Calculated properties

Q: What does r2SCAN+SOC give for Cd substituting for Sn (site 1 of 3) in CaNb6Sn6 (P6/mmm) (1 in 12) (remark: doubtful: it includes the strain energy of another functional's geometry)?
A: The substitution energy E_sub is 1.45 eV.

Task: estimate the PET-MAD-S 1.6 (machine-learned potential) result for a Rh(Ir) center in CrIr (P-6m2, no. 187) (1 in 18).
Answer: substitution energy E_sub 0.23 eV

Task: estimate the OFR2 result for W substituting for Cr in beta-Cr2N (P-31m) (1 in 18) (remark: doubtful: it includes the strain energy of another functional's geometry).
Answer: substitution energy E_sub 0.57 eV

Q: What does HSE give for I substituting for Te (next to 2 Cd and 2 Mg) in Mg3CdTe4 (P-4m2) (1 in 16) (remark: doubtful: it includes the strain energy of another functional's geometry)?
A: The substitution energy E_sub is 1.61 eV.

Task: estimate the GGA-PBEsol result for a Se(Ag) center in chalcopyrite silver gallium disulfide (1 in 8).
Answer: substitution energy E_sub 1.96 eV

Q: What does HSE give for a P(B) center (site 1 of 2) in B6CrTa2 (P6/mmm, no. 191) (1 in 24)?
A: The substitution energy E_sub is 4.85 eV.

Q: What does HSE give for Pt substituting for Al in Ta3AlC2 (P63/mmc) (1 in 8)?
A: The substitution energy E_sub is 0.44 eV.

Q: What does MACE-MPA-0 (machine-learned potential) give for a Ru(Ir) center (site 2 of 3) in B4Ir5La2 (Fmmm, no. 69) (1 in 15)?
A: The substitution energy E_sub is 0.09 eV.

Q: What does r2SCAN+SOC give for Ga substituting for Si in Nb5Si3 (P63/mcm) (1 in 12) (remark: doubtful: it includes the strain energy of another functional's geometry)?
A: The substitution energy E_sub is 0.72 eV.

Task: estimate the GGA-PBEsol result for a Zn(In) center (site 1 of 2) in Br6In2Pb (R3, no. 146) (1 in 8).
Answer: substitution energy E_sub 0.95 eV

Task: estimate the r²SCAN result for a Sn(Ge) center in CaGe3Rh6Sb (P-6m2, no. 187) (1 in 9).
Answer: substitution energy E_sub 0.49 eV

Task: estimate the GGA-PBEsol result for an As(Sb) center (site 3 of 4) in Ga4HgSb4Te (R3m, no. 160) (1 in 16).
Answer: substitution energy E_sub -0.15 eV